Calculated properties

| compound | case | theory | remark | quadrupole coupling C_Q of ¹¹⁵In [MHz] |
|---|---|---|---|---|
| underdense amorphous InGaZnO4 of density 5.24 g/cm³ | In atom (bonded to 5 O; 3.59 Å from the defect) at an O vacancy holding two H (charge 0; as two H on metals; the missing O was bonded to 2 In and 2 Zn; nearest metals Zn at 2.1 Å, In at 2.2 Å, Zn at 2.6 Å, In at 3.2 Å and Ga at 3.4 Å) | HSE06 on r2SCAN geometries | such values missed their lab check, which had only other elements; a learned potential made the glass; includes a lasting rearrangement of the glass | -213 |